[rev-vdW-DF2] Li4UO5 (I4/m), under biaxial strain of +1.5% in the (001) plane: elastic strain energy = 1.721 meV per atom, average in-plane stress (tensile positive) = 2.143 GPa
[SevenNet-l3i5 (machine-learned potential)] Al3BN2P2 (P3m1) (remark: without LO-TO splitting): highest Γ-point phonon frequency = 988 cm^-1